Calculated properties

Formula; Case; Functional; Remark; Result
the reaction Si2H6* → 2 SiH3* on Ir(111) precovered with 3.1 acac per nm²; 1.61 nm² cell, acac: acetylacetonate; RPBE//rev-vdW-DF2; "the layer has a lower arrangement that the search missed; the layer rearranges into a higher form than its reference, and a lower one may exist; the search may have missed a lower arrangement of the layer; the path may rise further; any barrier to entering the layer is left out; only an estimate, as no saddle converged"; energy of the transition state relative to the gas-phase reactant 1.82 eV
RhCl(PF3)2* dissociation into RhCl(PF3)* and PF3* on Rh(211) with 7.9 preadsorbed NH per nm²; 1.78 nm² cell; RPBE//rev-vdW-DF2; the saddle has no imaginary mode on a rigid slab; energy of the transition state relative to the gas-phase reactant -0.06 eV
splitting of surface-bound Si3H8 into surface-bound SiH3SiH2SiH2 and one hydrogen adatom on the Si termination of C54-TiSi2(111) precovered with CH3CH(CH3)O at an areal density of 4.4 nm⁻²; 1.36 nm² cell; r2SCAN+rVV10//rev-vdW-DF2; "the same calculation in rev-vdW-DF2 missed its lab check on clean surfaces' barriers; the layer has a lower arrangement that the search missed; the saddle has no imaginary mode on a rigid slab; the surface itself rearranges; counts from the reactant's rearranged layer; the top may be too high, as its layer is in a higher form than the reactant's; the search may have missed a lower arrangement of the layer; the barrier may be too low, as DFT didn't follow the whole path"; energy of the transition state relative to the gas-phase reactant 1.53 eV
the reaction HCl* → Cl* + H* on Si-terminated NbSi2(10-12) precovered with 9.1 Cl per nm²; 1.53 nm² cell; optB88-vdW//rev-vdW-DF2; "the same calculation in rev-vdW-DF2 missed its lab check on clean surfaces' barriers; the layer has a lower arrangement that the search missed; the surface itself rearranges; counts from the reactant's rearranged layer; the search may have missed a lower arrangement of the layer; may include a further rebuilding of the surface"; energy of the transition state relative to the gas-phase reactant 0.73 eV
RuO4* → RuO3* + O* over RuSi(110) in the CsCl structure type, Ru/Si-terminated, carrying 4.1 N(CH3)2/nm²; 0.97 nm² cell; optB88-vdW//rev-vdW-DF2; "the same calculation in rev-vdW-DF2 missed its lab check on clean surfaces' barriers; the surface itself rearranges; the layer rearranges into a higher form than its reference, and a lower one may exist; only an estimate, as no saddle converged"; "energy of the transition state relative to the gas-phase reactant -3.39 eV; energy of the transition state less that on the clean surface, both relative to the gas 0.80 eV"
the reaction NiCl2* → NiCl* + Cl* on Si-terminated NiSi2(111) precovered with 6.1 I per nm²; 1.15 nm² cell; RPBE//rev-vdW-DF2; "any barrier to entering the layer is left out; further bonds break past the saddle"; energy of the transition state relative to the gas-phase reactant -1.32 eV
the reaction SiH3N(CH3)2* → N(CH3)2* + SiH3* on Si-terminated tetragonal WSi2(112) precovered with 6.4 Br per nm²; 1.24 nm² cell; optB88-vdW//rev-vdW-DF2; "the same calculation in rev-vdW-DF2 missed its lab check on clean surfaces' barriers; the layer has a lower arrangement that the search missed; the surface itself rearranges"; energy of the transition state relative to the gas-phase reactant 1.44 eV
reaction Si2Cl6* → SiCl2SiCl3* + Cl* on Si-terminated Mo3Si(110) precovered with 3.0 PF3 per nm²; 1.35 nm² cell; rev-vdW-DF2; "this method missed its lab check on clean surfaces' barriers; the layer rearranges into a higher form than its reference, and a lower one may exist; any barrier to entering the layer is left out"; energy of the transition state relative to the gas-phase reactant -0.24 eV
surface step HCOOH* → HCO* + OH* on Ru (0001) precovered by 1.3 (Cp) per nm²; 1.59 nm² cell; r2SCAN+rVV10//rev-vdW-DF2; "the same calculation in rev-vdW-DF2 missed its lab check on clean surfaces' barriers; any barrier to entering the layer is left out"; energy of the transition state relative to the gas-phase reactant -0.83 eV
splitting of surface-bound Si3H8 into adsorbed SiH3SiHSiH3 and one hydrogen adatom on the silicon-terminated (112) face of tetragonal MoSi2 precovered with 8.1 chlorine atoms per square nanometer; 1.24 nm² cell; optB88-vdW//rev-vdW-DF2; "the same calculation in rev-vdW-DF2 missed its lab check on clean surfaces' barriers; the layer has a lower arrangement that the search missed; the surface itself rearranges; the layer rearranges into a higher form than its reference, and a lower one may exist; may include a further rebuilding of the surface"; "energy of the transition state relative to the gas-phase reactant 1.34 eV; energy of the transition state less that on the clean surface, both relative to the gas 1.53 eV"
reaction MoHCp(CO)3* → MoCp(CO)3* + H* on Mo(110) precovered with 11.4 O per nm²; 1.75 nm² cell; optB88-vdW//rev-vdW-DF2; "the same calculation in rev-vdW-DF2 missed its lab check on clean surfaces' barriers; the layer has a lower arrangement that the search missed"; "energy of the transition state relative to the gas-phase reactant -2.13 eV; energy of the transition state less that on the clean surface, both relative to the gas 3.10 eV"
reaction Sc(MeCp)3* → Sc(cyclo[C(CH2)CHCHCHCH])(MeCp)2* + H* on Sc/Si-terminated ScSi(010) (axes c < a < b); -; r2SCAN+rVV10//rev-vdW-DF2; the same calculation in rev-vdW-DF2 missed its lab check; energy of the transition state relative to the gas-phase reactant -1.08 eV
reaction AlH3(N(CH3)3)* → AlH2(N(CH3)3)* + H* on Al/Ir-terminated IrAl(110) precovered with 15.6 Ir per nm²; 1.02 nm² cell; RPBE//rev-vdW-DF2; -; energy of the transition state relative to the gas-phase reactant -2.86 eV
reaction SiH3N(CH3)2* → SiH2N(CH3)2* + H* on Si-terminated TaSi2(10-12) precovered with 7.9 CH3 per nm²; 1.53 nm² cell; RPBE//rev-vdW-DF2; "the layer has a lower arrangement that the search missed; the surface itself rearranges"; energy of the transition state relative to the gas-phase reactant 2.35 eV
AlF3(a) → AlF2(a) + F(a) on Al-terminated Al3Ta(110) predosed to a coverage of 8.6 C atoms/nm²; 1.4 nm² cell; RPBE//rev-vdW-DF2; "the layer has a lower arrangement that the search missed; the surface itself rearranges; counts from the reactant's rearranged layer; the top may be too high, as its layer is in a higher form than the reactant's; may include a further rebuilding of the surface; any barrier to entering the layer is left out"; energy of the transition state relative to the gas-phase reactant -1.65 eV
reaction IrCl(CO)3* → Ir(CO)3* + Cl* on Si-terminated IrSi(011) (axes b < a < c) precovered with 7.6 CH3 per nm²; 1.57 nm² cell; RPBE//rev-vdW-DF2; "the saddle has no imaginary mode on a rigid slab; the surface itself rearranges; the layer rearranges into a higher form than its reference, and a lower one may exist"; energy of the transition state relative to the gas-phase reactant 3.43 eV
reaction SiCl4* → SiCl3* + Cl* on Ni/Si-terminated NiSi(111) precovered with 6.9 Cl per nm²; 1.16 nm² cell; RPBE//rev-vdW-DF2; "the saddle has no imaginary mode on a rigid slab; the saddle is mainly another motion than the bond's breaking"; "energy of the transition state relative to the gas-phase reactant 3.20 eV; energy of the transition state less that on the clean surface, both relative to the gas 2.15 eV"
reaction Al(CH3CH(CH2)CH3)2(iPr-amd)* → Al(CH3CH(CH2)CH3)(iPr-amd)* + CH3CH(CH2)CH3* on Al/Cu-terminated θ-CuAl2(101); iPr-amd: N,N'-diisopropylacetamidinate; RPBE//rev-vdW-DF2; -; energy of the transition state relative to the gas-phase reactant 1.72 eV
reaction Ni(iPr-amd)2* → Ni(iPr-amd)* + iPr-amd* on Al/Ni-terminated NiAl(110) precovered with 3.0 C2H5 per nm²; 1.64 nm² cell, iPr-amd: N,N'-diisopropylacetamidinate; r2SCAN+rVV10//rev-vdW-DF2; "the same calculation in rev-vdW-DF2 missed its lab check on clean surfaces' barriers; the surface itself rearranges; any barrier to entering the layer is left out; DFT didn't follow the whole path"; energy of the transition state relative to the gas-phase reactant -0.66 eV
reaction ScCp2Cl* → ScCpCl* + (Cp)* on Al/Sc-terminated Al3Sc(111) precovered with 10.3 H per nm²; 2.03 nm² cell; r2SCAN+rVV10//rev-vdW-DF2; "the same calculation in rev-vdW-DF2 missed its lab check on clean surfaces' barriers; any barrier to entering the layer is left out; DFT didn't follow the whole path"; energy of the transition state relative to the gas-phase reactant -0.01 eV
reaction Al(CH3)2(Cp)* → Al(CH3)(Cp)* + CH3* on Al-terminated Ni2Al3(10-11); -; optB88-vdW//rev-vdW-DF2; the same calculation in rev-vdW-DF2 missed its lab check; energy of the transition state relative to the gas-phase reactant -1.41 eV
the reaction RuCl2(CO)3* → RuCl(CO)3* + Cl* on Al-terminated RuAl(100) precovered with 5.6 CH3 per nm²; 1.07 nm² cell; optB88-vdW//rev-vdW-DF2; "the same calculation in rev-vdW-DF2 missed its lab check on clean surfaces' barriers; the layer rearranges into a higher form than its reference, and a lower one may exist; any barrier to entering the layer is left out"; energy of the transition state relative to the gas-phase reactant -2.42 eV
Si3H8* dissociation to SiH3SiH2SiH2* + H* on the Co/Si termination of CoSi(100), Cp-precovered at 1.9 nm⁻²; 1.56 nm² cell; rev-vdW-DF2; this method missed its lab check on clean surfaces' barriers; energy of the transition state relative to the gas-phase reactant -2.85 eV
reaction SiH3CH3* → SiH2CH3* + H* on Si-terminated CoSi2(111) precovered with 1.8 PF3 per nm²; 1.12 nm² cell; r2SCAN+rVV10//rev-vdW-DF2; "the same calculation in rev-vdW-DF2 missed its lab check on clean surfaces' barriers; any barrier to entering the layer is left out"; energy of the transition state relative to the gas-phase reactant 0.01 eV